| formula | space group | functional | result |
|---|---|---|---|
| LiInHfZrS6 | C2 | DFT-HSE06 | calculated electronic band gap 2.04 eV |
| Ba2HfTiS6 | P3m1 | r²SCAN+rVV10 | magnetic moment 0.00 μB/atom |